Computed values

Si₀.₅Ge₀.₅(100)(2×1) with one H per dimer atom, after H-to-Cl exchange of 4.9 H/nm², reaction H(surface) + 1/2 Cl2(g) → Cl(surface) + 1/2 H2(g), surface unit cell of 1.23 nm² | rev-vdW-DF2//r2SCAN+rVV10 (remark: r2SCAN+rVV10 missed its lab check on metals; one random arrangement of the alloy) | mean reaction energy (from zero up to this coverage): -1.64 eV
hydroxylated monoclinic HfO₂(001) with 7.6 μ-OH per nm², after adsorbing 0.9 HF/nm², reaction HF(g) → HF(surface, split or whole), surface unit cell of 1.05 nm² | HSE06//r2SCAN+rVV10 (remark: not checked against measurements) | mean reaction energy (from zero up to this coverage): -1.32 eV
Mo(100) surface carrying 1.3 adsorbed nitrogen atoms per nm², with no termination before adsorption, reaction N(g) → N(surface), surface unit cell of 0.79 nm² | rev-vdW-DF2//r2SCAN+rVV10 (remark: r2SCAN+rVV10 missed its lab check; r2SCAN+rVV10's magnetism here may be an artefact) | mean reaction energy (from zero up to this coverage): -7.57 eV
Cl-adsorbed Ge(100) (θ = 3.1 Cl/nm², clean starting surface: p(2×2), buckled dimers), reaction HCl(g) → Cl(surface) + 1/2 H2(g), surface unit cell of 1.28 nm² | HSE06//r2SCAN+rVV10 (remark: r2SCAN+rVV10 missed its lab check on metals) | mean reaction energy (from zero up to this coverage): -1.10 eV
F-adsorbed Si(100) (θ = 5.1 F/nm², clean starting surface: p(2×2), buckled dimers), reaction F(g) → F(surface), surface unit cell of 1.18 nm² | r2SCAN+rVV10 (remark: this method missed its lab check on metals) | mean reaction energy (from zero up to this coverage): -5.73 eV
Cu(111) surface carrying 1.5 adsorbed bromine atoms per nm², with no termination before adsorption, reaction HBr(g) → Br(surface) + 1/2 H2(g), surface unit cell of 0.66 nm² | rev-vdW-DF2//r2SCAN+rVV10 (remark: r2SCAN+rVV10 missed its lab check) | mean reaction energy (from zero up to this coverage): -1.35 eV
pristine rutile TiO₂(110) after adsorption of 2.6 HBr/nm², reaction HBr(g) → HBr(surface, split or whole), surface unit cell of 1.15 nm² | HSE06//r2SCAN+rVV10 (remark: not checked against measurements; sensitive to the slab's thickness) | mean reaction energy (from zero up to this coverage): -1.07 eV | mean reaction energy (from 1.7 per nm² up to this coverage): -0.79 eV
(0001)-oriented α-phase Al₂O₃ (initially adsorbate-free) with 2 Br substituted per O removed, at 2.9 O removed per nm², reaction O(surface) + Br2(g) → 2 Br(surface) + 1/2 O2(g), surface unit cell of 1.37 nm² | HSE06//r2SCAN+rVV10 (remark: not checked against measurements; a rebuilt layer, which a real surface needn't reach) | mean reaction energy (from zero up to this coverage): 0.09 eV
Al(100) surface carrying 18.9 adsorbed chlorine atoms per nm², with no termination before adsorption, reaction HCl(g) → Cl(surface) + 1/2 H2(g), surface unit cell of 1.27 nm² | rev-vdW-DF2//r2SCAN+rVV10 (remark: r2SCAN+rVV10 missed its lab check; a rebuilt layer, which a real surface needn't reach) | mean reaction energy (from zero up to this coverage): -1.25 eV
AlN(10-10), with one NH2 on each top Al and one H on each top N, after adsorbing 8.6 HCl per nm², reaction HCl(g) → HCl(surface, split or whole), surface unit cell of 0.93 nm² | rev-vdW-DF2//r2SCAN+rVV10 (remark: not checked against measurements) | mean reaction energy (from zero up to this coverage): -1.36 eV | mean reaction energy (from 6.5 per nm² up to this coverage): -1.41 eV
surface formed by adsorbing HF on bare InP(110) at an areal density of 4.1 nm⁻², reaction HF(g) → HF(surface, split or whole), surface unit cell of 1.47 nm² | rev-vdW-DF2//r2SCAN+rVV10 (remark: r2SCAN+rVV10 missed its lab check on metals; a rebuilt layer, which a real surface needn't reach) | mean reaction energy (from zero up to this coverage): -1.00 eV | mean reaction energy (from 2.0 per nm² up to this coverage): -1.02 eV
Ru(101̄0) surface carrying 26.2 adsorbed oxygen atoms per nm², with no termination before adsorption, reaction 1/2 O2(g) → O(surface), surface unit cell of 0.92 nm² | RPBE//r2SCAN+rVV10 (remark: r2SCAN+rVV10 missed its lab check; a rebuilt layer, which a real surface needn't reach; r2SCAN+rVV10's magnetism here may be an artefact) | mean reaction energy (from zero up to this coverage): -1.26 eV | mean reaction energy (from 17.4 per nm² up to this coverage): -0.61 eV
β-Si₃N₄(101̄0) after adsorption of 3.0 chlorine atoms per nm² on the clean surface, reaction HCl(g) → Cl(surface) + 1/2 H2(g), surface unit cell of 1.32 nm² | r2SCAN+rVV10 (remark: not checked against measurements; a rebuilt layer, which a real surface needn't reach) | mean reaction energy (from zero up to this coverage): -2.24 eV
rearranged form of fluorinated β-Ga2O3(010), with terminal F and bridging F, after replacing 2.9 O per nm² by 2 F each, reaction O(surface) + F2(g) → 2 F(surface) + 1/2 O2(g), surface unit cell of 1.37 nm² | r2SCAN+rVV10 (remark: not checked against measurements; a rebuilt layer, which a real surface needn't reach) | mean reaction energy (from zero up to this coverage): -4.28 eV
hydroxylated bixbyite In₂O₃ (111) slab, 3.4 bridging OH per nm², 3.4 OH per nm² replaced by F, reaction OH(surface) + 1/2 F2(g) → F(surface) + 1/2 O2(g) + 1/2 H2(g), surface unit cell of 1.78 nm² | r2SCAN+rVV10 (remark: not checked against measurements) | mean reaction energy (from zero up to this coverage): -0.63 eV
α-quartz SiO₂(0001), 9.7 geminal silanols/nm², after 6.3 OH/nm² were exchanged for F, reaction OH(surface) + HF(g) → F(surface) + H2O(g), surface unit cell of 1.44 nm² | rev-vdW-DF2//r2SCAN+rVV10 (remark: not checked against measurements) | mean reaction energy (from zero up to this coverage): -0.17 eV | mean reaction energy (from 3.5 per nm² up to this coverage): -0.18 eV
GaN(0001) having three Ga–OH and one Ga–H₂O per four top-layer Ga atoms, with 2.9 Ga–OH per nm² then converted to Ga–F, reaction OH(surface) + 1/2 F2(g) → F(surface) + 1/2 O2(g) + 1/2 H2(g), surface unit cell of 1.05 nm² | r2SCAN+rVV10 (remark: not checked against measurements; the polar slab has an unscreened field; the starting surface has a lower form) | mean reaction energy (from zero up to this coverage): -0.65 eV
Ir(111), with a quarter layer of O in fcc hollows (2×2), after adsorbing 15.7 Cl per nm², reaction HCl(g) → Cl(surface) + 1/2 H2(g), surface unit cell of 1.02 nm² | RPBE//r2SCAN+rVV10 (remark: r2SCAN+rVV10 missed its lab check; a rebuilt layer, which a real surface needn't reach) | mean reaction energy (from zero up to this coverage): 0.56 eV
wurtzite ZnO(101̄0) with 1.5 H/nm² adsorbed on the bare surface, reaction H(g) → H(surface), surface unit cell of 1.34 nm² | rev-vdW-DF2//r2SCAN+rVV10 (remark: not checked against measurements) | mean reaction energy (from zero up to this coverage): -2.68 eV
rearranged form of amorphous InGaZnO4 with OH, after replacing 1.7 OH per nm² by Br, reaction OH(surface) + HBr(g) → Br(surface) + H2O(g), 1.16 nm² cell | HSE06//r2SCAN+rVV10 (remark: not checked against measurements; one patch of a glass that a learned potential made) | mean reaction energy (from zero up to this coverage): -0.94 eV | mean reaction energy (from 0.9 per nm² up to this coverage): -0.75 eV